Computed values

Ba₂TeH₂(100) slab (I4/mmm, #139), 13.0 Å film | DFT (r2SCAN) | electron affinity: 1.62 eV
Fe2GeO5 (Cmcm), (001) surface, 14.2 Å film | r2SCAN+rVV10 | electron affinity: 6.40 eV
RbKMnF₆(110) slab (F4̄3m, #216), 11.8 Å film | hybrid DFT (HSE06) | electron affinity: 4.09 eV
Cs₂Sb(110) slab (Pnma, #62), 8.8 Å film | HISS | electron affinity: 1.22 eV
Ti3AsSe3 (P63/m), (0001) surface, 7.0 Å film | hybrid DFT (HSE06) (remark: doubtful: this k-mesh is coarse for a metal) | electron affinity: 4.26 eV
Ca₂CdO₃(101̄0) slab (P3̄m1, #164), 5.9 Å film | DFT (PBEsol) | electron affinity: 3.16 eV
BaHgAsF(100) slab (P4/nmm, #129), 8.9 Å film | DFT (PBEsol) | electron affinity: 2.83 eV
YBiSe(100) slab (P4/nmm, #129), 4.2 Å film | DFT (r2SCAN) | electron affinity: 3.83 eV
ordered In₀.₂Al₀.₈As₀.₂Sb₀.₈(112̄0) slab (R3m, #160), 8.7 Å film | HISS | electron affinity: 3.92 eV
BeCdZnTe3 (P3m1), (11-20) surface, 8.5 Å film | HSE12 | electron affinity: 2.99 eV
Ag₂SeO₄(001) slab (Fddd, #70), 9.4 Å film | DFT (PBEsol) | electron affinity: 5.68 eV
CaGe₂As₂ (R3̄m, #166), two-dimensional (2D) nanosheet, 3 layers | HSEsol | electron affinity: 3.72 eV
Sb₂Te₅, neutral Te vacancy (3-fold site) in a sheet, 35-atom cell | SOGGA | electron affinity: 4.29 eV
In₂HfCl₂Br₄(001) slab (C2/m, #12), 17.9 Å film | vdW-DF-cx | electron affinity: 3.69 eV
SrInClBr₂(010) slab (P2₁/m, #11), 14.1 Å film | hybrid DFT (HSE06) | electron affinity: 2.04 eV
Ga₂GeTe(110) slab (I4̄2d, #122), 16.8 Å film | DFT (LDA) | electron affinity: 4.27 eV
BaZnOS(100) slab (Pca2₁, #29), 9.4 Å film | vdW-DF3-opt1 | electron affinity: 2.54 eV
RbTlI2 (R3m), (11-20) surface, 9.8 Å film | HISS | electron affinity: 1.91 eV
ordered MoS₁.₂₅Se₀.₅Te₀.₂₅ (Pm, #6), two-dimensional (2D) nanosheet, 2 layers | r2SCAN+D3(BJ)-ATM+SOC (remark: doubtful) | electron affinity: 3.88 eV
IrSF, two-dimensional (2D) nanosheet | hybrid DFT (HSE06) (remark: doubtful) | electron affinity: 3.56 eV
VOF₃, neutral O vacancy in a sheet, 40-atom cell | hybrid DFT (HSE06) (remark: doubtful) | electron affinity: 6.16 eV
WSTe (Pm, #6), two-dimensional (2D) nanosheet, 1 layer | rVV10 | electron affinity: 3.89 eV
InSiTe₃ (P3̄1m, #162), two-dimensional (2D) nanosheet, 2 layers | rev-vdW-DF2 | electron affinity: 4.76 eV
ordered Cd₀.₆Hg₀.₄S₀.₈Te₀.₂(100) slab (Imm2, #44), 8.5 Å film | HISS | electron affinity: 4.19 eV
BeZnS₂(100) slab (Pna2₁, #33), 15.5 Å film | r2SCAN+D3(BJ) | electron affinity: 2.69 eV
Mg₃V₂O₈(0001) slab (R3̄m, #166), 13.7 Å film | DFT (PBEsol) | electron affinity: 5.63 eV
In₂SnTeO₈(010) slab (Cmmm, #65), 10.5 Å film | DFT (LDA) | electron affinity: 6.52 eV
Gd₂O₂Te(101) slab (I4/mmm, #139), 3.7 Å film | PBEsol+SOC | electron affinity: 2.54 eV
BaIn₂Te₄(101) slab (P4/nbm, #125), 13.6 Å film | r2SCAN+D4 | electron affinity: 4.09 eV
RbIF, (101) film, about 8 Å thick (on the ordered crystal's own axes), with K for the outermost Rb | hybrid DFT (HSE06) | electron affinity: 2.76 eV
ZnSiO₃ ilmenite(112̄0) slab, 7.1 Å film | hybrid DFT (HSE06) | electron affinity: 3.38 eV
YF₃(0001) slab (P3̄c1, #165), 3.5 Å film | r2SCAN+SOC | electron affinity: 1.76 eV